Calculated properties

[ωB97X-D3(BJ)] gaseous HNEtMe⁺, doublet, cation of: ethylmethylamine: shortest C-H bond length = 1.097 Å, longest C-H bond length = 1.110 Å, C-C bond length = 1.517 Å, shortest C-N bond length = 1.434 Å, longest C-N bond length = 1.440 Å, N-H bond length = 1.022 Å
[r²SCAN+rVV10] a free-standing (101) film of 8 cation layers cut from polar orthorhombic (Pca21) HfO2, polar axis c, with 3 NH3 taken up on each face per 36 Å² cell (remark: the same calculation in HSE06 missed its lab check; it may have no barrier to the lower form; some molecules are loosely bound and turn easily; sensitive to the arrangement of H; only metastable; the k-mesh can miss a band edge): ionisation energy (from the bulk band edge, polarization's positive face) = 4.19 eV, ionisation energy (from the bulk band edge, polarization's negative face) = 6.69 eV
[CCSD(T)//PBE0-D3(BJ)] the gas-phase reaction BH3 + H2O → BH2(OH) + H2 (remark: not checked against measurements; the barrier from the reactants' complex may be much higher): activation enthalpy at 298 K (one step, from separated reactants) = 43.8 kJ/mol
[RPBE] WSi2 (space group I4/mmm), Ge-on-W substitution (Ge_W) (remark: not checked against measurements): formation energy relative to that of Ge's most stable site (extreme W-rich limit, where a native defect costs no energy) = 7.82 eV, formation energy relative to that of Ge's most stable site (extreme Si-rich limit, where a native defect costs no energy) = 0.53 eV, formation energy relative to that of Ge's most stable site (chemical potentials midway between their two extremes) = 4.17 eV
[r²SCAN+rVV10] zinc blende AlN with Mg on 4.17% of the cation sites and Hf on 4.17% of the cation sites, stress-free, one quasi-random Al44Mg2Hf2N48 cell: mean Bader charge of Al = 2.49 e, mean Bader charge of Hf = 2.30 e, mean Bader charge of Mg = 1.69 e, mean Bader charge of N = -2.45 e
[r²SCAN-D4//ωB97X-D3(BJ)] the gas-phase dissociation ZnMe(OCH2CF3) → Zn(OCH2CF3) + CH3 (remark: not checked against measurements): bond dissociation energy at 0 K = 3.02 eV
[HISS] substitutional nitrogen (N_O) near the interface in an amorphous HfO2-on-In3GaZn2O8 stack, both layers amorphous, 6.4 Å deep in a-In3GaZn2O8, measured from interface 1 (remark: one site in one model; a metastable level in HSE06; the glass itself may hold the carrier; includes a wider rearrangement of the stack; the same calculation in HSE06 missed its lab check): transition level above valence band of amorphous In3GaZn2O8 (+2/+1) = 3.04 eV
[transition-state theory on r²SCAN+rVV10] a-SiO2 with a surface OH coverage of 4.1 per nm², reaction [C11H19O2]* + RuO4 → [C11H19O2]O2RuO2* at a full inhibitor layer of 2,2,6,6-tetramethyl-3,5-heptanedione (enol) (bound by Hthd + OH* → C11H19O2* + H2O; 1.4 per nm²), at a gas pressure of 10 Pa, in a 1.45 nm² simulation cell (remark: not checked against measurements; one patch of a glass that a learned potential made; the product can fall back, so it assumes a further step that takes 1 s; the reference layer relaxed to a lower form; the slab has a lower form; with estimated vibrations): log10 of the net rate per site in s⁻¹, ignoring competing reactions (150 °C) = -1.9, log10 of the net rate per site in s⁻¹, ignoring competing reactions (250 °C) = -1.6, log10 of the net rate per site in s⁻¹, ignoring competing reactions (350 °C) = -2.6
[HSE06 (relaxed in HSE06)] F-doped amorphous In-Ga-O (one F_O, In:Ga = 1:5), at an O site with original Ga–O bond lengths of 1.87, 1.91 and 1.92 Å (remark: a learned potential made the glass; not checked against measurements; one site in one model; includes a lasting rearrangement of the glass): transition level below conduction band (+1/-1) = -0.73 eV
[ωB97M-V/SMD//B3LYP-D4 with no outer waters and a literature proton hydration energy] dissociation of [ZnF2(H2O)4] into [ZnF2(OH)(H2O)]⁻, H⁺ and 2 H2O in water (remark: this method missed its lab check; the method's mean absolute error on like measurements is 4.1 log units): pKa at 25 °C = 6.2, standard Gibbs energy of reaction at 25 °C = 35.6 kJ/mol
[ωB97M-V//ωB97X-D3(BJ)] the gas-phase dissociative electron attachment e⁻ + Al(SiH3)2 → Al(SiH3)⁻ + SiH3 (remark: not checked against measurements): thermochemical threshold energy at 0 K = 0.98 eV
[rev-vdW-DF2] AlI2(ads) → AlI(ads) + I(ads) on the Cu(111) surface (remark: this method puts whole depositions too far uphill): reaction energy (each species adsorbed separately) = -0.12 eV
[ωB97M-V//ωB97X-D3(BJ)] protonolysis reaction Zn(C2H5)2(g) + CH3OH(g) → Zn(C2H5)(CH3O)(g) + C2H6(g) (remark: this method missed its lab check on activation energies): activation enthalpy at 298 K (from separated reactants, singlet path) = 61.7 kJ/mol
[r²SCAN+rVV10] hydroxylated bixbyite In2O3(111), OH_br density = 3.4 nm⁻² (br = bridging), reaction O-H* + O-InMe2* → (O)2InMe* + CH4 (later ligand exchange; following O-H* + InMe3 → O-InMe2* + CH4; the grafted In is bonded to one O and one OH of the surface), lateral cell area of 1.78 nm²: zero-point correction to the activation barrier = -0.13 eV, zero-point correction to the reaction energy (to the separated products) = -0.07 eV
[r²SCAN on HSE06 geometries] β-Si3N4 (space group P63/m), O–C defect pair (O_i–C_N), charge 0, spin 1/2, on the N site with 3 Si at a mean 1.74 Å, about Cs symmetry, nucleus: O with 1 C at 1.37 Å, part of the defect and with the most spin: quadrupole coupling eQVzz/h of ¹⁷O = 12.6 MHz, net spin on the atom (in its Voronoi cell) = 0.634 electrons
[DFT-HSE06] oxygen-vacancy–nitrogen complex near the interface of an amorphous HfO2 film on amorphous InGa3Zn2O8, 5.8 Å deep in a-HfO2, measured from interface 1 (remark: one site in one model): net spin moment (charge state +2) = 1 μB, length of the N atom's shortest bond, to O (charge state +2) = 1.332 Å, intrinsic atomic orbital (IAO) charge of the N atom (charge state +2) = -0.36 e, largest Hirshfeld spin of one atom, on N (charge state +2) = 0.55 μB